{"compound": "ordered In0.25Al0.75BO3", "space_group": "R32", "method": "r2SCAN+SOC", "valence-band spin splitting [meV]": 0.00, "energy separation of the spin-split conduction bands [meV]": 0.00}
{"compound": "ordered BaRhSn0.5Si0.5", "space_group": "P4mm", "method": "r2SCAN+rVV10", "mean net atomic charge of Ba from Bader analysis [e]": 0.98, "mean net atomic charge of Rh from Bader analysis [e]": -0.90, "mean net atomic charge of Sn from Bader analysis [e]": -0.31, "mean net atomic charge of Si from Bader analysis [e]": 0.16}
{"compound": "Ba2NiO12Po3", "space_group": "R-3m", "method": "r²SCAN", "number of electrons in occupied 2p states per O atom": 4.9, "EF-referenced center of mass of the occupied O 2p partial DOS [eV]": -3.42}
{"compound": "PuNiIr", "space_group": "Imma", "method": "r²SCAN", "number of electrons in occupied 6d states per Pu atom": 2.6, "EF-referenced center of mass of the occupied Pu 6d partial DOS [eV]": -3.25, "number of electrons in occupied 5f states per Pu atom": 5.3, "EF-referenced center of mass of the occupied Pu 5f partial DOS [eV]": -1.12, "number of electrons in occupied 3d states per Ni atom": 8.8, "EF-referenced center of mass of the occupied Ni 3d partial DOS [eV]": -1.93}
{"compound": "NiSb2U", "space_group": "P4/nmm", "system": "Mössbauer signal from 121Sb nuclei", "method": "r²SCAN", "mean IS (vs. InSb) [mm/s]": 0.41}
{"compound": "Sr3NiInO6", "space_group": "P21/c", "method": "r2SCAN+U", "mean net atomic charge of Sr from Bader analysis [e]": 1.59, "mean net atomic charge of Ni from Bader analysis [e]": 1.35, "mean net atomic charge of In from Bader analysis [e]": 1.82, "mean net atomic charge of O from Bader analysis [e]": -1.32}
{"compound": "C18H10F8N2O2", "space_group": "C2/c", "method": "r2SCAN+rVV10", "number of electrons in occupied 2p states per N atom": 3.5, "band center ε_2p − E_VBM of occupied N states [eV]": -5.09, "number of electrons in occupied 2p states per F atom": 5.3, "band center ε_2p − E_VBM of occupied F states [eV]": -6.08}
{"compound": "PbPuRb2Se4", "space_group": "P2/m", "method": "r2SCAN+rVV10", "me*[010] [m0]": 3.2, "electron effective mass along c [m0]": 22}
{"compound": "BCoV", "space_group": "P-62m", "method": "r²SCAN", "closest Co–B contact distance [angstrom]": 2.06, "closest V–B contact distance [angstrom]": 2.28}
{"compound": "C4HN7O3", "space_group": "P2_1/c", "method": "r2SCAN+SOC", "valence-band spin splitting [meV]": 0.00, "spin-splitting parameter α of the valence band [eV Å]": 0.00, "energy separation of the spin-split conduction bands [meV]": 0.00, "spin-splitting coefficient α for conduction electrons [eV Å]": 0.00}
{"compound": "C20H10Cl2N2O2", "space_group": "P-1", "method": "r2SCAN+rVV10", "formation enthalpy [eV atom⁻¹]": -0.14}
{"compound": "Au2Ga3", "space_group": "P-3m1", "method": "r²SCAN", "calculated band gap [eV]": 0.00}
{"compound": "Ir2Si2Sr", "space_group": "P4/nmm", "method": "r²SCAN", "electronic DOS at the Fermi energy [per eV per atom]": 0.40}
{"compound": "Al7Au4Y3", "space_group": "C2/m", "method": "r²SCAN", "elastic tensor component C46 [GPa]": -5.4}
{"compound": "barite-type CrO4Pb", "method": "r2SCAN shifted to the HSE06 gap", "zero-frequency electronic refractive index": 2.30, "clamped-ion dielectric permittivity ε(∞)": 5.30, "n(589 nm)": 2.44, "birefringence Δn at long wavelengths": 0.099, "refractive-index anisotropy at 589 nm": 0.148, "reciprocal dispersive power": 11, "lab value": "CrO4Pb (crocoite, P21/c): refractive index = 2.36 (at 589 nm), size of the birefringence = 0.35 (single crystal, at 589 nm)"}
{"compound": "LaMo6Se8", "space_group": "R-3", "method": "r²SCAN", "mean net atomic charge of La from Bader analysis [e]": 1.89, "mean net atomic charge of Mo from Bader analysis [e]": 0.82, "mean net atomic charge of Se from Bader analysis [e]": -0.85}
{"compound": "B2GdRh3", "space_group": "P6/mmm", "method": "r²SCAN", "bulk elastic modulus [GPa]": 218}
{"compound": "C15b Cu4InYb", "method": "r²SCAN", "principal component of the electric field gradient at the ytterbium site [×10²¹ V/m²]": 0.00, "principal component of the electric field gradient at the copper site [×10²¹ V/m²]": -4.84, "Cu-site field-gradient asymmetry parameter": 0.00, "magnitude of CQ(Cu) [MHz]": 25.7, "position of the highest-frequency peak in the copper NQR spectrum [MHz]": 12.9, "principal component of the electric field gradient at the indium site [×10²¹ V/m²]": 0.00}
{"compound": "BaCoO5Pu", "space_group": "C2/c", "method": "r2SCAN+U", "μ_Co [μ_B]": 2.44, "μ_Pu [μ_B]": 2.16}
{"compound": "antiperovskite CCo3Mg", "method": "r²SCAN", "highest spin moment in any atom-centred sphere [μ_B]": 1.23}
{"compound": "As2GeS3Y6", "space_group": "C2/m", "method": "r²SCAN", "plasma frequency ωp [eV]": 4.20, "root mean square (RMS) electron velocity on the Fermi surface [×10⁵ m/s]": 7.88, "ρ0 × λ [×10⁻¹⁶ Ω m²]": 22.6, "plasma frequency along the direction where it is lowest [eV]": 4.17, "maximum plasma frequency [eV]": 4.26, "ρλ product along the best axis [×10⁻¹⁶ Ω m²]": 21.7}
{"compound": "Pd5Sn", "space_group": "Cmmm", "method": "r²SCAN", "DOS at the Fermi level (SOC included) [per eV per atom]": 0.48}
{"compound": "Cl5Rb3Zn", "space_group": "I4/mcm", "method": "r2SCAN+rVV10 shifted to the HSE06 gap", "zero-frequency electronic refractive index": 1.63, "clamped-ion dielectric permittivity ε(∞)": 2.67, "n(589 nm)": 1.65, "birefringence Δn at long wavelengths": 0.004, "refractive-index anisotropy at 589 nm": 0.004, "reciprocal dispersive power": 50}
{"compound": "AlCo2Mn", "space_group": "P4/mmm", "method": "r²SCAN", "imaginary part of the interband dielectric function at 3 eV": 25, "imaginary part of the interband dielectric function at 5 eV": 7.5}